Simulation summary

Within TM, InB4N3P2 (R3m, No. 160) (remark: doubtful: it includes the strain energy of another functional's geometry) is found to have a formation energy per atom of -0.08 eV atom⁻¹.